[DFT (PBEsol)] zinc-blende GaSb, (110) facet, 6.5 Å film: surface energy σ = 0.59 J/m2
[DFT (PBE)] herzenbergite (SnS), (110) facet, 9.5 Å film: E_vac − E_CBM = 4.22 eV; vs lab value: SnS (Pnma): electron affinity = 3.65 eV (single crystal, 300 K, XPS and IPES)
[DFT (PBEsol)] C40 TaSi2 in P6222, (0001) surface, 8.7 Å film: surface energy σ = 2.61 J/m2
[DFT (PBE)] AuTl2 in I4/mcm, (101) facet, 11.4 Å film: surface energy σ = 0.26 J/m2